## reaction 4 TiCpCl3(g) + SiHCl3(g) + H2(g) → TiSi(s) + 3 TiCl4(g) + 10 C2H2(g) + 3 HCl(g)
RPBE//rev-vdW-DF2 results
remark: this method missed its lab check, putting depositions too far uphill
electronic reaction energy: 23.63 eV
reaction free energy with each gas at 1 bar (200 °C): 14.79 eV
reaction free energy with each gas at 1 bar (300 °C): 13.16 eV
reaction free energy with each gas at 1 bar (400 °C): 11.52 eV

## Mg+Ge co-substituted rocksalt AlN (cation-site fractions: 4.17% Mg, 4.17% Ge), zero external stress, random alloy modelled by one Al₄₄Mg₂Ge₂N₄₈ SQS
r2SCAN+rVV10 results
effective coordination number of N: 6.0
mean bond length of N: 2.023 Å

## amorphous InGaZnO_x (In/Ga/Zn molar ratio 5/1/6), O atom (bonded to 3 In and 1 Ga; 3.50 Å from the defect) at interstitial H (charge -1; as a hydroxyl; nearest metals Zn at 2.6 Å, In at 2.7 Å, Ga at 2.8 Å, In at 2.9 Å and In at 2.9 Å)
r²SCAN results
remark: not checked against measurements; a learned potential made the glass; it may ionize in a larger cell; metals trap two of the electrons, and in HSE06 such forms are almost never as stable as charge +1; without the cell's charged background, about 0.2 eV higher per unit of positive charge; with the core hole its sign may differ
initial-state O 1s binding-energy shift (relative to its element's mean in the defect-free film): 0.52 eV
initial-state O 1s binding-energy shift (relative to the same atom without the defect): 0.00 eV

## a single Zr adatom on bare wurtzite ZnO(10-10)
r2SCAN+rVV10 results
remark: this method missed its lab check on metal adatoms; a lower site may have been missed; one such structure, met by chance
adsorption energy from the free atom, once it has entered or rearranged the surface: -7.489 eV

## AlIr (space group Pm3̄m, No. 221), Mn diffusion by exchange with a vacancy, substitutional on the Al site, paired with V_Al
RPBE on r2SCAN geometries results
remark: not checked against measurements; activation energies built on it missed their lab check
migration barrier (in all three dimensions): 2.68 eV
top of the highest hop in which the guest moves (above the lowest guest-vacancy pair): 2.68 eV

## decomposition of adsorbed C₆H₆ to an adsorbed CCHCHCHCHCH ring and an adsorbed hydrogen atom on Pt(111)
rev-vdW-DF2 results
remark: not checked against measurements
reaction energy (each species adsorbed separately): 0.90 eV

## a-GaZnO (Ga:Zn = 1:1), H atom (of a hydroxyl; nearest O at 1.007 and 1.60 Å; its O has Zn at 1.99 Å (which has 4 O), Zn at 2.03 Å (4 O), Zn at 2.10 Å (4 O)) at interstitial H (charge -1; as a hydroxyl; nearest metals Zn at 2.4 Å, Zn at 2.4 Å, Zn at 2.5 Å, Zn at 2.6 Å and Ga at 2.7 Å)
LAK on r2SCAN geometries results
remark: such values missed their lab check, which had only other elements; a learned potential made the glass; metals trap two of the electrons; includes a lasting rearrangement of the glass
quadrupole coupling C_Q of ²H: 0.171 MHz
field-gradient asymmetry η: 0.01

## gas-phase ligand-exchange reaction RhF₆ + Zn(C₂H₅)₂ → Rh(C₂H₅)F₅ + Zn(C₂H₅)F
r2SCAN-D4//ωB97X-D3(BJ) results
remark: not checked against measurements
transition-state enthalpy at 298 K (relative to the separated reactants, quartet path, step 1 of 2): -234.3 kJ/mol

## gas-phase conversion of WO(CH₃O)F₃ to WO(CH₃O)₂F₂ via protonolysis by CH₃OH with release of HF
PW6B95-D3(BJ)//ωB97X-D3(BJ) results
remark: the same calculation in ωB97M-V missed its lab check on activation energies; the saddle lies below the separated products
activation enthalpy at 298 K (from separated reactants, singlet path): -6.6 kJ/mol

## m-HfO₂, Sc_Hf–F_O center, charge 0, on the O site with 3 Hf at 2.04 to 2.14 Å, atom: F with 2 Hf at 2.13 to 2.25 Å, 1 Sc at 2.19 Å and 4 O at 2.52 to 2.76 Å, part of the defect
r2SCAN ΔSCF results
remark: such values missed their lab check, which had only other elements
core-level F 1s binding-energy shift (relative to F on O's site at charge +1): -0.53 eV
initial-state part of the F 1s shift (relative to F on O's site at charge +1): -0.53 eV
final-state (screening) part of the F 1s shift (relative to F on O's site at charge +1): 0.00 eV

## interstitial O near the interface of Al2O3 on cation-terminated In0.5Ga0.5As(001), 0.8 Å into the In0.5Ga0.5As from interface 2, the lower cation-terminated (001) face of In0.5Ga0.5As against Al2O3, bonded to 1 As + 1 In at charge 0, bonded to 1 Ga + 2 In at charge -2
HISS results
remark: one site in one model; the same calculation in HSE06 missed its lab check
effective correlation energy U (charge -1): -2.22 eV

## GaN(0001) with three NH₂ and one NH₃ per four outermost Ga atoms, one on each, surface N atom (bonded to 3 H and Ga; donating 2 H bonds to N, donating an H bond to O; 0.1 Å below the adsorbate-free surface's top heavy atom) beside reacted HCOOH (split into CHO2 (with no bond to the surface) and H (on N)), coverage 0.95 × 10¹⁴ cm⁻²
r2SCAN ΔSCF on r2SCAN+rVV10 geometries results
remark: its lab check passed, but had no case like this; the slab has an unscreened polarization field; the slab's own field lowers the top's lines by roughly 0.2 eV against the substrate's; other products may be lower
core-level N 1s binding energy (from the vacuum level of the adsorbate-free surface, calibrated to one measured line): 403.21 eV
core-level N 1s binding-energy shift (relative to the substrate's own line): 2.27 eV
initial-state part of the N 1s shift (relative to the substrate's own line): 0.76 eV

## hafnon (HfSiO₄), Bi_Si
r²SCAN results
distance from the Bi atom to its nearest neighbour, O (charge +1): 1.94 Å
displacement of the Bi atom from the lattice site (charge +1): 0.29 Å
distance from the Bi atom to its nearest neighbour, O (charge 0): 2.02 Å
displacement of the Bi atom from the lattice site (charge 0): 0.51 Å
distance from the Bi atom to its nearest neighbour, O (charge -1): 2.11 Å
displacement of the Bi atom from the lattice site (charge -1): 0.63 Å

## the gas-phase ion-pair formation e⁻ + NbCl4(OtBu) → NbCl3(OtBu)⁺ + Cl⁻ + e⁻
B2GP-PLYP-D3(BJ)//ωB97X-D3(BJ) results
remark: not checked against measurements
thermochemical threshold energy at 0 K: 6.38 eV

## amorphous InGaZnO_x (In/Ga/Zn molar ratio 3/1/1), In atom (bonded to 6 O; 4.00 Å from the defect) at an O vacancy holding one H (charge -1; as H on metal; the missing O was bonded to 2 In, 1 Ga and 1 Zn; nearest metals Zn at 2.0 Å, Ga at 2.1 Å, In at 2.3 Å, In at 2.5 Å and In at 3.2 Å)
r²SCAN results
remark: not checked against measurements; a learned potential made the glass; it may ionize in a larger cell; metals trap two of the electrons, and in HSE06 such forms are almost never as stable as charge +1; without the cell's charged background, about 0.2 eV higher per unit of positive charge; with the core hole its sign may differ
initial-state In 1s binding-energy shift (relative to its element's mean in the defect-free film): 0.05 eV
initial-state In 1s binding-energy shift (relative to the same atom without the defect): -0.09 eV

## 6-atom Pd nanocluster on a single-layer 1T-SnS₂ nanosheet, most stable structure located, not reacted with the substrate
r2SCAN+rVV10 results
remark: this method missed its lab check; a larger cell may hold a lower, longer shape; rests on an intact structure that is metastable against reacting with the surface; the flat form isn't level
binding energy per atom against isolated adatoms (positive if bound): -0.20 eV
energy to detach one atom as an isolated adatom: -0.03 eV
binding energy per atom against free atoms (positive if bound): 3.38 eV
energy to split into adsorbed clusters of 4 and 2 atoms: 0.48 eV
energy to split into adsorbed clusters of 3 and 3 atoms: 0.57 eV

## amorphous InGaZnO₄ with a low mass density of 5.24 g cm⁻³, In atom (bonded to 5 O; to 6 O without the defect; 3.37 Å from the defect) at an O vacancy with one H 3.9 Å away (charge -1; as H on metal; the missing O was bonded to 2 In and 1 Ga; the metals nearest to the vacant site are In at 1.6 Å, In at 2.0 Å, In at 2.9 Å, In at 3.5 Å and Ga at 3.5 Å)
LAK on r2SCAN geometries results
remark: such values missed their lab check, which had only other elements; a learned potential made the glass; metals trap two of the electrons, and in HSE06 such forms are almost never as stable as charge +1
quadrupole coupling C_Q of ¹¹⁵In: 278 MHz

## an O vacancy with added H and OH near the interface of HfO2/SiO2 on Si(001), 0.1 Å into the amorphous SiO2 from interface 1, the upper (001) face of Si against SiO2
HSE results
remark: one site in one model; one charge is only metastable; a lower structure may be missing; this method missed its lab check
transition level above valence band of Si (+2/0): -0.23 eV
transition level above valence band of Si (+1/0): -0.57 eV

## alpha-quartz SiO₂, Cd_Si, charge +2, spin 2, about C2 symmetry, nucleus: Si with 4 O at 1.60 to 1.63 Å, 3.59 Å from the atom with the most spin, mean of 2 alike
HSE results
remark: a lower, rearranged state exists; the ground state is unsure; the isotropic part lacks core polarization
principal ²⁹Si hyperfine value (smallest in size): 0.61 MHz
principal ²⁹Si hyperfine value (middle in size): 0.96 MHz
principal ²⁹Si hyperfine value (largest in size): 0.98 MHz

## bilayer of WSiGeN4 (N-Si-N-W-N-Ge-N from the bottom) on MoSi2N4 in AbBcBbA BaAcAaB stacking, site letters run upward, cations lowercase and anions uppercase, layers constrained to equal in-plane lattice constants
r2SCAN+rVV10 results
remark: not checked against measurements
interlayer spacing between the facing atomic planes: 2.883 Å
electrostatic potential step (vacuum above minus below): -556.7 mV
interlayer shear mode of rigid layers: 23.4 cm-1
interlayer breathing mode of rigid layers: 32.5 cm-1
electron transfer from the lower layer to the upper: -0.02 ×10¹² cm⁻²

## single Co dopant replacing a host atom 2.3 Å under the Ru(101̄1) surface
r2SCAN+rVV10 on rescaled rev-vdW-DF2 geometries results
remark: the same calculation in rev-vdW-DF2 missed its lab check on pure metals; its moment differs between functionals, so its structure may too; a lower magnetic state may have been missed
substitution energy (Co taken from ferromagnetic solid Co, Ru returned to solid Ru): 0.62 eV

## beta-Ga₂O₃, V_O–Li_Ga center, charge -1, spin 1/2, on the O site with 3 Ga at a mean 1.91 Å and the Ga site with 6 O at a mean 2.00 Å, about C1 symmetry, nucleus: O with 4 Ga at 1.90 to 2.06 Å, 1.9 Å from the atom with the most spin
DD-PBE0 on HSE06 geometries results
remark: this charge is never the stable one
isotropic ¹⁷O hyperfine coupling a: -40.2 MHz
axial ¹⁷O hyperfine coupling b (A∥ = a + 2b): -8.13 MHz
quadrupole coupling eQVzz/h of ¹⁷O: -2.15 MHz
net spin on the atom (in its Voronoi cell): 0.049 electrons

## otherwise clean InAs(110) surface, reaction SH* → S* + H* (decomposition of an adsorbed fragment; the group's H moves to a surface As atom that is three or more bonds from its site, and its S atom bonds to a surface In atom that is two bonds from its site) at two bonded surface atoms (In-SH and As-H), slab model with a 1.57 nm² lateral cell
RPBE//r2SCAN+rVV10 results
remark: r2SCAN+rVV10 missed its lab check on barriers
activation barrier: 0.95 eV
reverse barrier (from an intermediate): 0.02 eV

## deposition of Ti₅Si₄(s) from 5 Ti(C₆H₆)₂(g), 2 Si₂Cl₆(g) and 6 H₂(g) with release of 10 C₆H₆(g) and 12 HCl(g)
r2SCAN+rVV10//rev-vdW-DF2 results
remark: this method missed its lab check, putting depositions too far uphill
electronic reaction energy: 2.60 eV
reaction free energy with each gas at 1 bar (200 °C): -3.47 eV
reaction free energy with each gas at 1 bar (300 °C): -4.74 eV
reaction free energy with each gas at 1 bar (400 °C): -5.99 eV

## InSb:Cd (F-43m, N_Cd = 9.0×10²⁰ cm⁻³, 6.25% of In sites), periodically repeated neutral impurity, at the pure host's r2SCAN+rVV10 lattice constants, SOC not included
LAK on r2SCAN geometries results
remark: not checked against measurements
Fermi level below the valence band edge (undoped host with as many holes in rigid bands): 0.305 eV
density of states at the Fermi level (undoped host with as many holes in rigid bands): 4.9e+21 per eV per cm³

## β-Si3N4(0001) with 6.0 Cl and 6.0 NH per nm², etch step (*N)2(*NH)SiCl + H2O(g) → (*N)(*NH)SiCl(OH) + *NH (H2O breaking the Si-N back bond (to *N)), 1.50 nm² cell
r2SCAN+rVV10 results
remark: one edge is a state of the slab's back
highest occupied level of the slab (before the step, relative to vacuum): -6.42 eV
lowest unoccupied level of the slab (before the step, relative to vacuum): -1.85 eV

## a Ga vacancy near the interface of HfO2 on GaAs(110), 3.3 Å into the GaAs from interface 2, the lower (110) face of GaAs against HfO2, at a site bonded to 4 As
HISS results
remark: one site in one model; the defect moves or rebonds away from this site; not converged with the cell's size; the same calculation in HSE06 missed its lab check
transition level above valence band of GaAs (+3/+1): 0.33 eV

## alpha-Al₂O₃, Hᵢ–C_O center, total magnetic moment 1 μB for q = +2 and 0 μB for q = +1, metastable configuration at q = +2
HISS results
remark: one charge is never the lowest (negative U); such barriers missed their lab check, and real ones can be far lower
classical capture barrier from the configuration-coordinate curves (hole capture at charge +1): 0.09 eV
Marcus capture barrier (hole capture at charge +1): 0.04 eV

## amorphous InGaZnO_x (In/Ga/Zn molar ratio 2/3/1), O atom (bonded to 2 In and 2 Zn; 3.31 Å from the defect) at an O vacancy holding one H (charge -1; as H on metal; the missing O was bonded to 1 In, 1 Ga and 2 Zn; nearest metals Zn at 1.8 Å, Zn at 1.9 Å, Ga at 2.1 Å, In at 2.4 Å and In at 3.4 Å)
r²SCAN results
remark: not checked against measurements; a learned potential made the glass; metals trap two of the electrons, and in HSE06 such forms are almost never as stable as charge +1; without the cell's charged background, about 0.2 eV higher per unit of positive charge; with the core hole its sign may differ
initial-state O 1s binding-energy shift (relative to its element's mean in the defect-free film): -0.33 eV
initial-state O 1s binding-energy shift (relative to the same atom without the defect): 0.02 eV

## (110) Au surface (space group Fm3̄m, No. 225), slab thickness 16.0 Å, stepped cleavage surface, lateral cell dimensions 2.92 × 8.25 Å, Au at depth 1.13 Å from the uppermost atom
r²SCAN results
Bader charge: -0.01 e
shortest Au-Au distance: 2.795 Å

## 2H-AlN, Sb_N, net magnetization 0 μB (q = +6), 1 μB (q = +5)
HISS results
remark: one charge is never the lowest (negative U); an unsure charge correction; such values missed their lab check
relaxation energy (charge +6, from the geometry of charge +5): 1.17 eV
Huang Rhys factor (charge +6, from the geometry of charge +5): 33
effective phonon energy (charge +6, along the +6/+5 configuration coordinate): 31 meV
relaxation energy (charge +5, from the geometry of charge +6): 1.21 eV
Huang Rhys factor (charge +5, from the geometry of charge +6): 34
effective phonon energy (charge +5, along the +6/+5 configuration coordinate): 31 meV

## rutile SnO₂, clean (110) surface, ordered monolayer of the carboxylic acid C13H26O2 (R-COOH → RCOO* + H*, R = dodecyl, H* on a surface anion), 2.33 molecules/nm², 1 per cell
BEEF-vdW on rev-vdW-DF2 geometries results
remark: this kind of calculation missed its lab check; sensitive to the slab's thickness; such changes were mostly too negative
change in work function on coating (the step in the vacuum level, with no band bending): -1.90 eV